Computed values

| Compound | Case | Theory | Remark | ω_max(Γ) [1/cm] | experimental value |
|---|---|---|---|---|---|
| 4H-Ge | +1.5% (0001) biaxial strain | LDA | without LO-TO splitting | 277 | unstrained Ge (diamond, Fd-3m): highest zone-centre phonon = 300.7 cm⁻¹ (single crystal, 298 K, Raman scattering) |
| TaS2 | sheet, -1.6% biaxial strain in its plane | PBEsol | without LO-TO splitting | 398 | - |